Computed values

PW91 predicts that LiMg (P4/mmm, No. 123) (lattice parameters set to LiBi values) (remark: doubtful) has a mean Fermi velocity ⟨vF⟩ of 9.309 10⁵ m/s.

PBE+D3(BJ) gives HfZrS4 (P-3m1) (on the lattice of HfTiS4) (remark: doubtful) a mean high-frequency relative permittivity of 12.04 and an isotropically averaged refractive index n(λ → ∞) of 3.470.